Simulation summary

hydroxylated α-cristobalite SiO2(101) (single silanols, 4.9 OH/nm²), band of the C-C stretch of CH bonded to two C and Zr (the lower in wavenumber of 2 such; one mode per cell) at the reacting site after the step O-SiMe3* + ZrCp(NMe2)3 → O-Zr(C5H5)(NMe2)2* + SiMe3(NMe2) (earlier: SiMe3(NMe2) binds at O-H and loses NMe2 as HNMe2), computational cell 1.6 nm² in area / r2SCAN+rVV10 (remark: not checked against measurements; the product may have lower forms) / IR intensity per cell with the field normal to the surface 0.7 km/mol
alpha-Al2O3 in No. 167, zinc–yttrium defect pair (Zn(Al)–Y(Al)), charge 0, spin 1/2, about C1 symmetry, nucleus: Al with 6 O at 1.84 to 1.98 Å, 1.87 Å from the atom with the most spin / HSE06 (remark: the isotropic part lacks core polarization) / isotropic component of the aluminum-27 hyperfine interaction -19.4 MHz / ²⁷Al dipolar hyperfine coupling b (A_∥ = a_iso + 2b) 0.96 MHz
an extra Co atom in amorphous Zn2SiO4, mean over cells' lowest sites / HSE06 on r2SCAN geometries (remark: not checked against measurements; a learned potential made the glass; charge or spin leaves the guest in some cells; an electronic state is unsure; inside a band) / (1−/0) charge transition level above the VBM 4.41 eV
the reaction ScCl3* → ScCl2* + Cl* on Sc/Si-terminated ScSi(010) (axes c < a < b) / RPBE//rev-vdW-DF2 (remark: this method puts whole depositions too far uphill) / ΔE_rxn (species adsorbed separately) 0.51 eV
Ba-doped tetragonal (P42/nmc) HfO2 with Ba on 6.25% of cation sites and compensating vacancies on 3.12% of O sites, +2% biaxial strain relative to the polar phase's (111) plane, lowest-energy orientation for this phase, one Hf30Ba2O62 SQS cell / r2SCAN+rVV10 (remark: the tetragonal cell is distorted, and is tetragonal only on average) / volumetric mass density 9.925 g/cm^3 / effective infrared-active mode frequency 250 cm^-1
SiO2/4H-SiC(1-100) interface, interstitial H (charge +1; 2.1 Å into the 4H-SiC from the interface; nearest its centre are H at 0.0 Å, C at 1.1 Å and Si at 1.7 Å) in a stack / PBEsol on HSE06 geometries (remark: atoms' shifts narrowly missed their lab check; one small model of the interface) / initial-state contribution to the defect-induced C 1s binding-energy shift of an atom 2.8 Å from the defect's center 1.11 eV / initial-state contribution to the defect-induced C 1s binding-energy shift of an atom 2.9 Å from the defect's center 0.51 eV / initial-state contribution to the defect-induced Si 2p binding-energy shift of an atom 2.9 Å from the defect's center 0.66 eV / initial-state contribution to the defect-induced Si 2p binding-energy shift of an atom 3.0 Å from the defect's center 0.62 eV / initial-state contribution to the defect-induced C 1s binding-energy shift of an atom 3.0 Å from the defect's center 0.54 eV / initial-state contribution to the defect-induced C 1s binding-energy shift of an atom 3.1 Å from the defect's center 0.58 eV
low-density amorphous structure of InGaZnO4 at 5.24 grams per cubic centimetre, Zn atom (bonded to 5 O; to 4 O without the defect; 3.78 Å from the defect) at an O vacancy holding one H (charge -1; as H on metal; the missing O was bonded to 2 In and 1 Zn; nearest metals In at 1.5 Å, In at 1.8 Å, Zn at 2.1 Å, Ga at 3.3 Å and Zn at 3.5 Å) / r2SCAN (remark: not checked against measurements; a learned potential made the glass; it may ionize in a larger cell; metals trap two of the electrons, and in HSE06 such forms are almost never as stable as charge +1; without the cell's charged background, about 0.2 eV higher per unit of positive charge; with the core hole its sign may differ) / initial-state ΔBE(Zn 1s) vs. the Zn mean in the defect-free film 0.26 eV / change in the atom's initial-state Zn 1s binding energy on introducing the defect 0.10 eV
periclase (MgO), nitrogen–nitrogen defect pair (N(O)–N(O)), charge +3, spin 1/2, about C2v symmetry, nucleus: N with 1 N at 1.19 Å and 4 Mg at 1.98 to 2.51 Å, part of the defect, 1.19 Å from the atom with the most spin / HSE06 / nitrogen-14 hyperfine interaction tensor eigenvalue closest to zero -17.4 MHz / ¹⁴N HFC principal value A_ii (second largest in magnitude) -18.7 MHz / largest-magnitude principal component of the nitrogen-14 hyperfine interaction 57.8 MHz / core polarisation term of the ¹⁴N isotropic HFCC -24.1 MHz
LaF3(0001), ligand transfer F* + Ga(CH3)3 → CH3* + GaF(CH3)2, which hands CH3 to a top La atom (originally bonded to 9 F), 1.33 nm² cell / r2SCAN+rVV10 / zero-point vibrational energy correction to the barrier from the adsorbed state -0.02 eV / zero-point energy correction to the transition-state energy, relative to the separated reactants 0.04 eV / zero-point correction to the adsorption energy before reaction 0.06 eV
amorphous InGaO_x (In/Ga = 1/2), Ga atom (bonded to 5 O at 1.83 to 2.11 Å), no defects, quench #6 / HSE06 on r2SCAN geometries (remark: such values missed their lab check; a learned potential made the glass) / ⁷¹Ga quadrupolar coupling constant C_Q -27.0 MHz
amorphous multicomponent oxide with In, Ga and Zn cations in a mole ratio of 2:1:1, O atom (bonded to 2 In and 1 Ga; 3.74 Å from the defect) at an O vacancy with one H 2.3 Å away (charge -1; as H on metal; the missing O was bonded to 1 In and 2 Ga; the metals nearest to the vacant site are Ga at 1.7 Å, In at 1.7 Å, Ga at 2.2 Å, Zn at 3.2 Å and In at 3.2 Å) / HSE06 on r2SCAN geometries (remark: such values missed their lab check; a learned potential made the glass; it may ionize in a larger cell; metals trap two of the electrons, and in HSE06 such forms are almost never as stable as charge +1) / nuclear quadrupole coupling constant C_Q of ¹⁷O 5.40 MHz
Ru in No. 194, freestanding 0.68-nm-thick (11-20)-oriented thin film, thickness: 5 atomic layers, top-side adsorbate: ordered H at 5 atoms/nm², temperature: 300 K, transport direction: [0001] / r2SCAN (remark: not checked against measurements; magnetic here, unlike the bulk, perhaps spuriously; functionals differ widely on its moments) / ballistic conductance per width G/W at -0.2 eV relative to the Fermi level 8.54 G₀/nm / ballistic conductance per width G/W at -0.1 eV relative to the Fermi level 8.14 G₀/nm / ballistic conductance per width G/W at +0.1 eV relative to the Fermi level 7.30 G₀/nm / ballistic conductance per width G/W at +0.2 eV relative to the Fermi level 7.38 G₀/nm
hydroxylated monoclinic HfO2(001), with 7.6 bridging OH per nm², reaction O-H* + Ta(NtBu)(NEt2)3 → O-Ta(NtBu)(NEt2)2* + HNEt2 (first ligand exchange), 1.06 nm² cell / rev-vdW-DF2//r2SCAN+rVV10 (remark: r2SCAN+rVV10 missed its lab check on barriers; a lower path may exist; crowded by its periodic images) / barrier height referenced to the adsorbed state 0.57 eV / ΔE_TS with reactants at infinite separation as reference -0.83 eV / reverse reaction barrier relative to the adsorbed product state 0.67 eV
intermediate of the gas-phase reaction Zr(N(CH3)2)4 + Si(NH2)4 → Zr(N(CH3)2)3(NH2) + Si(NH2)3(N(CH3)2), singlet, with both the old and the new bonds; second reactant: a molecular model of an amino group; surface modeled: silicon nitride / ωB97X-D3(BJ) / d(Si–N) for the bond formed by the reaction 2.00 Å / Mayer bond order for the silicon–nitrogen bond established in the course of the reaction 0.70
Al in No. 225, substitutional silicon dopant / PBEsol on r2SCAN geometries (remark: not checked against measurements) / dissolution energy of Si, referenced to bulk Si 0.35 eV
amorphous multicomponent oxide with In, Ga and Zn cations in a mole ratio of 2:1:3, 36 Zn atoms, no defects, quench #6 / HSE06 on r2SCAN geometries (remark: such values missed their lab check; a learned potential made the glass) / absolute zinc-67 quadrupolar coupling C_Q averaged over all zinc atoms 21.8 MHz / mean absolute ⁶⁷Zn C_Q of the 26 ZnO4 sites 22.6 MHz / mean absolute ⁶⁷Zn C_Q of the 10 ZnO5 sites 19.8 MHz
W in No. 223, Pd(i) migration / RPBE on r2SCAN geometries (remark: not checked against measurements; activation energies built on it missed their lab check) / barrier to long-range 3D migration 0.43 eV
wurtzite AlN, vacancy–sulfur defect pair (V(Al)–S(N)), charge +1, spin 3/2, about Cs symmetry, nucleus: Al with 4 N at 1.88 to 1.89 Å, 1.88 Å from the atom with the most spin, mean of 2 alike, the lower in isotropic coupling's size of 2 such / HSE06 (remark: the ground state is unsure; the isotropic part lacks core polarization) / isotropic component of the aluminum-27 hyperfine interaction -9.41 MHz / ²⁷Al dipolar hyperfine coupling b (A_∥ = a_iso + 2b) 0.31 MHz
aqueous species Sn(C2H7O7P2)(H2O)3⁺, seesaw, singlet, ligand bound by 1 phosphoryl O, protonated at alcohol O and phosphoryl O ×3; ligand, in any protonation state: 1-hydroxyethane-1,1-diphosphonate / ωB97M-V/SMD//B3LYP-D4 with 12 explicit outer waters / total IAO charge on the outer water molecules 0.36 e
amorphous SiO2 capped with amorphous HfO2, Hf atom (bonded to 1 H at 1.97 Å, 5 O at 1.98 to 2.36 Å and 1 Si at 2.79 Å; bonded to the added H; 1.3 Å into the amorphous HfO2 from the interface) at an O vacancy with added H (charge -1; 1.6 Å into the amorphous HfO2 from the interface) in a stack / HSE06 ΔSCF (remark: atoms' shifts narrowly missed their lab check; one small model of the interface; includes a wider rearrangement of the stack; atoms move off their sites; the frozen core made Hf's shifts 21% too large in test molecules) / Hf 4f core-level shift (CLS) referenced to the same atom in the defect-free cell -0.76 eV
WC in No. 187, interstitial cadmium atom / optB86b-vdW on r2SCAN geometries (remark: not checked against measurements; it pushes an atom of C off its site) / dissolution energy of Cd, referenced to bulk Cd 14.20 eV
ZnTe (F-43m) with N on 6.25% of the Te sites (1.1×10²¹ cm⁻³), periodic array of neutral dopants, at the undoped r2SCAN+rVV10 lattice, no spin-orbit coupling / LAK on r2SCAN geometries (remark: not checked against measurements) / distance of the Fermi level below the top of the valence band when as many holes are added to the undoped host's rigid bands 0.252 eV / rigid-band density of states at the Fermi level of the undoped host at the same hole concentration 7e+21 per eV per cm³
wurtzite GaN in No. 186, interstitial gold atom, q = 0, S = 1/2, approximately C1 symmetry / DD-PBE0 on HSE06 geometries / total spin-up minus spin-down population of the Au atoms 0.01 electrons / total spin-up minus spin-down population of the Ga atoms 0.51 electrons / total spin-up minus spin-down population of the N atoms 0.48 electrons
4H-SiC in P63mc, Mg on Si's site next to interstitial F, 4H polytype, charge +1, spin 1, on the quasi-cubic site of Si, about Cs symmetry, nucleus: Mg with 1 F at 1.78 Å, 4 C at 2.03 to 2.23 Å and 3 Si at 2.55 to 2.58 Å, part of the defect, 2.12 Å from the atom with the most spin / r2SCAN on HSE06 geometries / C_Q(²⁵Mg) 5.43 MHz / site spin magnetisation (Voronoi-cell integration) 0.086 electrons
initially bare Si0.5Ge0.5(100), with buckled dimers (p(2×2)), after adsorbing 1.6 Cl per nm², 1.23 nm² cell / r2SCAN+rVV10 (remark: from a provisional projection; one random arrangement of the alloy) / average ICOHP per intact back bond to Ge or Si prior to modification, for surface Si subsequently coordinated by 1 added Cl -5.56 eV / bond-averaged ICOHP after surface treatment for the surviving backbonds to Ge and Si of a surface Si atom with 1 newly attached Cl -5.13 eV
amorphous GaZnO_x (Ga/Zn = 1/1), O atom (bonded to 1 Ga and 2 Zn; 3.39 Å from the defect) at interstitial H (charge -1; as a hydroxyl; nearest metals Zn at 2.5 Å, Ga at 2.6 Å, Ga at 2.6 Å, Zn at 2.7 Å and Zn at 2.9 Å) / LAK on r2SCAN geometries (remark: such values missed their lab check; a learned potential made the glass; metals trap two of the electrons) / nuclear quadrupole coupling constant C_Q of ¹⁷O 3.46 MHz
2H-MoS2, oxygen–fluorine defect pair (O(S)–F(S)), 2H polytype, at the measured lattice, charge -1, Cs symmetry, local vibrational mode: the 2nd highest of 4 / PBEsol (remark: may lie within the host's longitudinal optical band) / harmonic frequency 494 cm^-1
In-for-Se substitution in a freestanding 1T-phase PtSe2 monolayer / r2SCAN+rVV10 (remark: depends on the cell's size; a lower bound, as the guest's own compounds aren't counted; not checked against measurements) / formation enthalpy of the neutral defect in the Pt-rich limit, with the In chemical potential set by solid In 1.08 eV / formation enthalpy of the neutral defect in the Se-rich limit, with the In chemical potential set by solid In 1.62 eV
OH/NH-terminated β-Si3N4(0001) (6.0 OH nm⁻², 6.0 NH nm⁻²), gain peak (mostly the antisymmetric N-C stretch of CH3 bonded to N) in the infrared difference spectrum (after less before, reacting groups only, field normal to the surface, 20 cm-1 line width) of the step O-H* + Hf(NMe2)4 → O-Hf(NMe2)3* + HNMe2, computational cell 1.5 nm² in area / r2SCAN+rVV10 (remark: such values missed their lab check in r2SCAN+rVV10; the product may have lower forms) / harmonic vibrational frequency 1172 cm^-1
(10-14) facet of MnCl2, reaction Mn(en)* + 2 Cl* → Mn vacancy + MnCl2(en)(g) (en = ethylenediamine) at a top Mn atom (originally bonded to 5 Cl), periodic surface cell, 1.58 nm² in area / rev-vdW-DF2//r2SCAN+rVV10 (remark: not checked against measurements) / energy cost of releasing the etch product from the surface into the gas phase 2.17 eV
TiBr4 adsorbed on Si(111), with one H on each top Si atom, coverage 0.87 per nm², intact / HSE06-D3//r2SCAN+rVV10 (remark: not checked against measurements) / adsorption energy (negative if bound) -0.60 eV
uncovered (111) face of iridium, band of the symmetric C-H stretch of CH3 bonded to Pt (2 modes per cell) at the reacting site after the step Pt(MeCp)Me3 → Pt(MeCp)Me2* + Me*, computational cell 1.0 nm² in area / PBEsol (remark: not checked against measurements; other bonds also changed, which the equation doesn't show; the product may have lower forms) / IR intensity per cell with the field normal to the surface 17 km/mol